Calculated properties

Compound	Space group	Theory	Highest phonon frequency [cm-1]	Highest longitudinal phonon frequency at gamma [cm-1]	Mean phonon frequency [cm-1]	Debye temperature of the mean phonon frequency [K]	Widest phonon gap [cm-1]	Zero point energy [meV/atom]
Sr2PbF6	Immm, #71	r2SCAN	370	370	196	376	21	36.4